zinc-blende SiC, point defect Pt_Si, +2 charge state, 1 × 10²⁰ defects per cm³, excluding phonon scattering by free carriers by HSE06 (partly with r2SCAN force constants) + T-matrix and Boltzmann transport (remark: the same calculation in r2SCAN missed its lab check on dopants that give free carriers; from a small supercell, whose images affect the defect strongly) → mean phonon-defect scattering rate from the mass change alone (2 THz) 3.8 ns⁻¹, mean phonon-defect scattering rate from the mass change alone (3 THz) 51 ns⁻¹, mean phonon-defect scattering rate from the mass change alone (4 THz) 760 ns⁻¹, mean phonon-defect scattering rate from the mass change alone (6 THz) 130 ns⁻¹, mean phonon-defect scattering rate from the mass change alone (8 THz) 65 ns⁻¹, mean phonon-defect scattering rate from the mass change alone (12 THz) 64 ns⁻¹